Calculated properties

## Au₆Cu (space group R3̄m), (112̄0) surface plane, film thickness 7.3 Å
PBE results
remark: doubtful
DOS within ~0.2 eV of EF: 0.326 states/eV per atom

## TiBr3Cl (space group C2)
PBE+D3(BJ) results
remark: doubtful
average electron effective mass: 3.81 m₀

## Co4NiPt3B4 (space group Amm2)
PBE results
remark: doubtful: it includes the strain energy of another functional's geometry
ΔHf: -0.11 eV per atom

## normal spinel Mg2SnO4 (space group Fd-3m)
r²SCAN results
remark: doubtful: it includes the strain energy of another functional's geometry
ΔHf: -2.47 eV per atom

## Sn2GeSi (space group P3m1)
PBEsol results
min. optical phonon freq. at Γ (imag. as negative): 37.40 cm⁻¹

## ordered Ga₀.₇₅Al₀.₂₅N (space group P3m1), (112̄0) surface plane, film thickness 6.4 Å
HSE06@PBE results
ionization energy: 6.75 eV

## C1b MnCoSb
PBE results
a: 5.819 angstrom
expt.: a = 5.899 Å (C1)

## TaNb₂Sb (space group Ama2)
r²SCAN results
ρ: 11.04 g/cm³
nearest-neighbor distance averaged over all atoms: 2.713 angstrom
a: 5.267 angstrom
lattice constant b: 7.470 angstrom
unit-cell parameter c: 7.470 angstrom
mean bond length at the Nb site for 14-fold coordination: 3.067 angstrom

## Na₂CaV₄O₁₂ (space group P4/nbm)
r²SCAN+rVV10 results
remark: doubtful: it includes the strain energy of another functional's geometry
ΔHf: -2.68 eV per atom

## InTe (space group P6₃/mmc), 2D form, 1L nanosheet
LDA results
ionization energy: 5.65 eV

## ordered HgTe₀.₅Se₀.₅ (space group P4̄m2)
PBEsol results
calculated energy band gap: 0.00 eV

## w-BN (space group P63mc), (10-10) surface, 4.4 Å film
LDA results
CBM depth below vacuum: 1.58 eV
expt.: BN (cubic, F-43m): electron affinity = -0.3 eV

## InAl₂P₂As (space group P3m1)
LDA results
polycrystalline shear modulus in the Voigt-Reuss-Hill approximation: 39.95 GPa
aggregate Young's modulus Y (VRH): 102.4 GPa
C11: 138.9 GPa
C12: 51.55 GPa

## Au₃CuSn₄ (space group C2/m), (100) surface plane, film thickness 16.2 Å
PBEsol results
surface energy per unit area: 1.02 J m-2

## Cu₂GaBSe₄ (space group I4̄)
LDA results
harmonic mean of the directional hole effective masses: 0.326 m₀

## rock-salt ScSb (space group Fm3̄m), (001) surface plane, film thickness 11.8 Å
PBE results
work function Φ: 4.34 eV

## ordered Ga₀.₄Al₀.₆P₀.₂Sb₀.₈ (space group Cm), neutral antimony on the aluminum site (Sb(Al)) (next to 3 P and 1 Sb), 30-atom simulation cell, with respect to the elemental phases
r²SCAN results
formation energy: 1.37 eV

## In₉Al₂GaN₁₂ (space group P31m)
BLYP results
energy relative to the composition-weighted average of In₃AlN₄ and In₃GaN₄ in their P3m1 forms: -2.057 meV per atom

## PdNiSi4 (space group R-3m), neutral Si-on-Pd antisite, 24-atom cell
PBEsol results
DOS within ~0.4 eV of EF: 0.318 states/eV per atom

## Ni4AgZn5 (space group P4/mmm)
WC results
DOS within ~0.4 eV of EF: 0.384 states/eV per atom

## Ti₃CN₂ (space group Immm)
LDA results
DOS within ~0.4 eV of EF: 0.346 states/eV per atom

## SnPb2Si3Ge6 (space group P31m)
r²SCAN results
a: 7.199 angstrom
unit-cell parameter c: 6.888 angstrom

## Fe2Pt3Ni3 (space group P4mm), Cu substituting for Ni (next to 4 Fe, 4 Ni and 4 Pt), 8.33% Cu
PBE results
DOS within ~0.4 eV of EF: 0.945 states/eV per atom
near-EF spin polarization: -51.21 %
total spin magnetic moment of the cell: 36.7 μ_B
maximum local spin moment: 3.068 μ_B

## W₅Mo (space group Cmmm), (010) surface plane, film thickness 8.9 Å
optB88-vdW results
calculated energy band gap: 0.00 eV